crystal	system	theory	remark	⟨d⟩ of the stretching bonds [angstrom]	bond-parallel Cartesian force constant k∥ between the two bonded atoms [eV/Å²]
SiO2(101) (α-cristobalite, 4.9 single silanols/nm²)	band of the symmetric C-H stretch of CH3 bonded to N (2 modes per cell) at the reacting site after the step O-HfCl3* + Me2NNH2 → O-HfCl2(NHNMe2)* + HCl (earlier: HfCl4 binds at O-H and loses Cl as HCl), lateral cell size 1.6 nm²	r2SCAN+rVV10	the product may have lower forms	1.096	28.9